Calculated properties

Compound; Space group; Functional; Electron λ_mfp (300 K, r2SCAN) [nm]
Pt4AlSi; P4/mmm; phonons alone in r2SCAN, at 300 K; 71.4